When trigonal Pb6Se5Te (P3m1, trigonal) is calculated with DFT-HSE06, the calculated band gap is 1.42 eV. When GaAlN2 (P3m1) is calculated with HSE06@PBE, the calculated band gap is 3.94 eV.